Q: What does DFT (PBEsol) give for rhombohedral ordered Ba₀.₅Ca₀.₅FI (space group R3m)?
A: The length of lattice vector a is 4.238 Å, the lattice constant c is 33.41 Å, the crystallographic density D_x is 4.497 g cm⁻³ and the average nearest-neighbour interatomic distance is 2.714 Å.

Q: What does CHGNet 0.3.0 (machine-learned potential) give for spinel ZnCr₂S₄ (-0.8% biaxial strain in the (001) plane)?
A: The E_strain is 0.838 meV per atom and the average in-plane stress (tensile positive) is -0.958 GPa.